Calculated properties

Mg3Cu2In (space group P4/mmm) | HSE06 (remark: doubtful: this method may have relaxed the cell to another structure than the given one) | minimum optical phonon frequency ω_min at the Γ point (imaginary modes negative) 66.49 1/cm
alpha-germanium telluride (space group R3m), -0.5% uniaxial strain along [1-100] | LDA | minimum optical phonon frequency ω_min at the Γ point (imaginary modes negative) 84.48 1/cm
Mo2Ti3 (space group R-3m), +2% biaxial strain in the (0001) plane | r2SCAN | minimum optical phonon frequency ω_min at the Γ point (imaginary modes negative) 149.9 1/cm
ordered ZnS0.4Se0.6 (space group Imm2), +2.4% uniaxial strain along [010], other dimensions held | r2SCAN | minimum optical phonon frequency ω_min at the Γ point (imaginary modes negative) 58.41 1/cm | direction-averaged optical dielectric constant 6.035 | directionally averaged long-wavelength refractive index 2.457
AgCuTi4 (space group P4/mmm) | HSE06 | minimum optical phonon frequency ω_min at the Γ point (imaginary modes negative) 96.39 1/cm
TiYC (space group P4/nmm) | MACE-MPA-0 (machine-learned potential) | minimum optical phonon frequency ω_min at the Γ point (imaginary modes negative) 119.7 1/cm
MnSe2 (space group P-3m1), on the lattice of MnS2 | rVV10 | minimum optical phonon frequency ω_min at the Γ point (imaginary modes negative) 154.0 1/cm
AgLi4I5 (space group R3m) | PET-OMat-S (machine-learned potential) | minimum optical phonon frequency ω_min at the Γ point (imaginary modes negative) 14.80 1/cm
TaCoO3 (space group R-3), on the lattice of CoVO3 | r2SCAN | minimum optical phonon frequency ω_min at the Γ point (imaginary modes negative) 110.2 1/cm
MgCa3O4 (space group Cmmm) | PBEsol | minimum optical phonon frequency ω_min at the Γ point (imaginary modes negative) 143.8 1/cm | direction-averaged optical dielectric constant 3.799 | directionally averaged long-wavelength refractive index 1.949
TiAg3NaS4 (space group P-43m) | PBEsol | minimum optical phonon frequency ω_min at the Γ point (imaginary modes negative) 42.23 1/cm | direction-averaged optical dielectric constant 5.680 | directionally averaged long-wavelength refractive index 2.383 | signed birefringence (nε − nω) 0.000
GaIr2Sc (space group Fm-3m) | SevenNet-l3i5 (machine-learned potential) | minimum optical phonon frequency ω_min at the Γ point (imaginary modes negative) 108.3 1/cm
AlB2-type ZrB2 (space group P6/mmm), -1% biaxial strain in the (10-10) plane | HSE06 | minimum optical phonon frequency ω_min at the Γ point (imaginary modes negative) 476.4 1/cm
SbRhF6 (space group R-3) | PBEsol | minimum optical phonon frequency ω_min at the Γ point (imaginary modes negative) 108.8 1/cm | direction-averaged optical dielectric constant 4.759 | directionally averaged long-wavelength refractive index 2.181
wolframite-type scandium tantalate (space group P2/c), +2% uniaxial strain along [100] | r2SCAN+D3(BJ) | minimum optical phonon frequency ω_min at the Γ point (imaginary modes negative) 115.6 1/cm | direction-averaged optical dielectric constant 4.671 | directionally averaged long-wavelength refractive index 2.161
Nb3Ta3As3Sb2P (space group C2) | PBEsol | minimum optical phonon frequency ω_min at the Γ point (imaginary modes negative) 81.69 1/cm
orthorhombic cadmium diphosphide, +2.4% biaxial strain in the (001) plane, other dimensions held | HSE06 | minimum optical phonon frequency ω_min at the Γ point (imaginary modes negative) 60.10 1/cm
Nb2CuCS2 (space group P3m1), -1.5% biaxial strain in the (11-20) plane, other dimensions held | r2SCAN | minimum optical phonon frequency ω_min at the Γ point (imaginary modes negative) 98.77 1/cm
AuPtCa2 (space group P4/mmm) | PET-OMat-S (machine-learned potential) | minimum optical phonon frequency ω_min at the Γ point (imaginary modes negative) 60.57 1/cm
CaIn2O4 (calcium indate) (space group Cmcm), +1.5% biaxial strain in the (100) plane, other dimensions held | PBEsol | minimum optical phonon frequency ω_min at the Γ point (imaginary modes negative) 49.04 1/cm
TaGeAs (space group I4mm) | PET-OMat-S (machine-learned potential) | minimum optical phonon frequency ω_min at the Γ point (imaginary modes negative) 154.3 1/cm
V3HfC4 (space group Pmm2) | PBEsol | minimum optical phonon frequency ω_min at the Γ point (imaginary modes negative) 98.29 1/cm
PbGe2Si5 (space group Cm) | LDA | minimum optical phonon frequency ω_min at the Γ point (imaginary modes negative) 53.83 1/cm
CdAgLaSb2 (space group P3m1) | PBEsol | minimum optical phonon frequency ω_min at the Γ point (imaginary modes negative) 42.26 1/cm